Simulation summary

1. NiFe2Mn (11-20) surface [#156], 4.9 Å slab: LDA density of states within about 0.2 eV of the Fermi energy 1.136 states/eV per atom, spin polarisation near the Fermi level -53.32 %, largest single-site spin moment (m_max) 4.167 μ_B